Computed values

compound; symmetry; case; theory; result
Nb₂CsO₅H; I4₁md; -; a learned potential, harmonic, on a structure that the potential relaxed and DFT didn't; "lowest Γ-point optical phonon frequency from a machine-learned potential (negative if imaginary) 42 cm^-1; highest zone-centre mode wavenumber from an ML force field neglecting LO/TO splitting 1465 cm^-1; lowest vibrational wavenumber among modes that double the unit cell (machine-learned force field, negative when imaginary) 34 cm^-1; most negative phonon frequency (MLIP, 0 if no imaginary modes) 0 cm^-1; highest phonon wavenumber calculated with a machine-learning force field 1545 cm^-1; average phonon frequency from a machine-learning interatomic potential 415 cm^-1"
Zn₉Cu₆Ca₂Ba; P6/mmm; -; r2SCAN; magnetic moment 0.00 μ_B/atom
ScNbNi3Pt3; P63/mmc; -; r2SCAN; average volume per atom 14.1 Å3/atom
BrCl (bromine monochloride); Cmcm; -; r2SCAN+rVV10; magnetic moment 0.00 μ_B/atom
KGeTaS₅; P1; -; r2SCAN+rVV10; formation energy per atom -0.99 eV/atom
HfLiCsSe₃; Cmcm; -; r2SCAN; average volume per atom 27.3 Å3/atom
In₄Rh₂Sc₅; Pbam; -; r2SCAN; average volume per atom 20.5 Å3/atom
Hg2B5O9Cl·H2O; P1; gap: HSE06, wavelength: 532, thickness: 500; an independent-particle absorption spectrum (PBEsol, shifted to HSE06's gap); "theoretical blueshift of the optical absorption onset from the electronic band gap 0.39 eV; spread of the absorption onset energy E_onset between polarisations 0.26 eV; abs. coeff. (532 nm) 0.00 per μm; maximum theoretical power conversion efficiency (PCE) of a solar absorber layer 500 nm thick 0.0 %; real refractive index (532 nm) 1.90; birefringence at a wavelength of 532 nm 0.125"
In₅P₃S₂Br₂; Imm2; -; r2SCAN+rVV10; magnetic moment 0.00 μ_B/atom
InHg₂LiTe₄; I4̄2m; -; r2SCAN+rVV10; total (electronic + ionic) dielectric constant 15.5
LaSeBr; Pnma; temperature: 300; r2SCAN+rVV10; "four-phonon scattering fraction for heat-carrying modes at 300 K from the Boltzmann transport equation with r2SCAN 19 %; Λ at κ_cum/κL = 0.5 (r2SCAN phonon BTE, 300 K) 1.9 nm"
Nb₃K₄SbO₁₂; R3m; -; r2SCAN; "electronic part of the relative permittivity (εel) 4.75; wavenumber of the lowest optical phonon at the Γ point 127 cm^-1; ω_max(Γ) with LO–TO splitting 880 cm^-1; average polar-mode frequency ⟨ω⟩ 216 cm^-1"